With TASK, we obtain for an O vacancy with added H and F near the a-SiO<sub>2</sub>/a-InGaZnO<sub>4</sub> interface (5.6 angstroms inside the SiO<sub>2</sub> (amorphous) from interface 1) (remark: one site in one model; one charge is only metastable; the same calculation in HSE06 missed its lab check) a +2/0 trap level above the valence band edge of amorphous InGaZnO<sub>4</sub> of 2.81 eV.